DFT results

## ordered V₃Sn₀.₅Ge₀.₅ (Pm3̄)
DFT (PBEsol) results
bulk elastic modulus: 187 GPa

## FrPtCl6 (R-3m)
PET-MAD-S 1.6 (machine-learned potential) results
bulk elastic modulus: 20 GPa

## Ag2 Se1 Te2 (C2/m)
PET-MAD-S 1.6 (machine-learned potential) results
bulk elastic modulus: 56 GPa

## Al1 C1 Y2 (R3̄m)
PET-OMat-S (machine-learned potential) results
bulk elastic modulus: 61 GPa

## F1 Gd1 Te1 (P4/nmm)
DFT (PBEsol) results
bulk elastic modulus: 79 GPa

## Ag1 Al3 (Pmmm)
PET-OMAD-S (machine-learned potential) results
bulk elastic modulus: 89 GPa

## TaNbRu (I4mm)
PET-MAD-S 1.6 (machine-learned potential) results
bulk elastic modulus: 189 GPa

## Al2 Se1 Te3 Zn1 (P1)
PET-MAD-S 1.6+D3(BJ) (machine-learned potential) results
bulk elastic modulus: 37 GPa

## ordered ZnSe₀.₆₂₅Te₀.₃₇₅ (P3m1)
Stillinger-Weber (force field) results
bulk elastic modulus: 76 GPa

## Ba1 O3 Pd1 (R3̄)
DFT (PBEsol) results
bulk elastic modulus: 104 GPa

## Be4 In1 Ir1 (F4̄3m)
DFT (PBEsol) results
bulk elastic modulus: 176 GPa

## Al1 Ti1 W1 (Cmcm)
DFT (PBEsol) results
bulk elastic modulus: 174 GPa

## Au2 Fe2 La3 (C2/m)
PET-OMat-S (machine-learned potential) results
bulk elastic modulus: 66 GPa

## I4 Pb1 Tl2 (C2/m)
MACE-MPA-0 (machine-learned potential) results
bulk elastic modulus: 9 GPa

## ordered Mg₀.₂₅Cd₀.₂₅Zn₀.₅O (I4̄2m)
DFT (PBEsol) results
bulk elastic modulus: 128 GPa

## Au1 C2 Hf4 P1 (P6̄m2)
DFT (PBEsol) results
bulk elastic modulus: 183 GPa

## LaYTl2TeS3 (Pm)
DFT (PBEsol) results
bulk elastic modulus: 32 GPa

## Hg1 O4 Rh2 (Fd3̄m)
PET-MAD-S 1.6 (machine-learned potential) results
bulk elastic modulus: 167 GPa

## Li1 Te2 Y1 (P4/mmm)
DFT (PBEsol) results
bulk elastic modulus: 49 GPa

## K3ClI2 (P-3m1)
MACE-MPA-0 (machine-learned potential) results
bulk elastic modulus: 13 GPa

## Hf1 Nb1 Se8 Zr2 (C2/m)
rVV10 results
bulk elastic modulus: 37 GPa

## C1 Si9 (I4̄)
DFT (PBEsol) results
bulk elastic modulus: 109 GPa

## ordered Cd₀.₅Hg₀.₂₅Zn₀.₂₅Te (Amm2)
Stillinger-Weber (force field) results
bulk elastic modulus: 45 GPa

## Ge1 Se3 Sn2 (P3m1)
DFT (PBEsol) results
bulk elastic modulus: 49 GPa

## I2 K1 Tl1 (R3m)
WC results
bulk elastic modulus: 15 GPa

## Ag1 Cd5 (P6̄m2)
PET-OMAD-S (machine-learned potential) results
bulk elastic modulus: 65 GPa

## β-TeO₃, at 4 GPa
DFT (PBEsol) results
bulk elastic modulus: 119 GPa

## Br1 Cl1 Sr1 (F4̄3m)
r2SCAN meta-GGA results
bulk elastic modulus: 34 GPa

## InGaBAs3 (Imm2)
PET-MAD-S 1.6 (machine-learned potential) results
bulk elastic modulus: 76 GPa

## In2 Na2 O1 Se3 (C2)
DFT (PBEsol) results
bulk elastic modulus: 27 GPa

## Ca3Pd6SnPb2 (Immm)
MACE-MPA-0 (machine-learned potential) results
bulk elastic modulus: 64 GPa

## Mo2 Pt1 Ta1 (Ama2)
DFT (PBEsol) results
bulk elastic modulus: 269 GPa